First-principles data

Compound	Symmetry	System	Method	Result
BaAg2GeS3Se	P21	-3% biaxial strain in the (100) plane	rVV10	calculated smallest direct gap 0.474 eV
tetragonal In2ZnTi	P4/mmm, no. 123	-	HSE03	elastic constant C13 54.97 GPa; elastic constant C33 166.9 GPa; elastic constant C44 45.55 GPa; Poisson's ratio (Hill average) 0.260; longitudinal speed of sound in a polycrystal 4.597 km/s; transverse speed of sound in a polycrystal 2.619 km/s